Q: What does r2SCAN meta-GGA give for Li7NbTe2 (space group P4/nmm)?
A: The magnetic moment per atom is 0.0 μ_B/atom.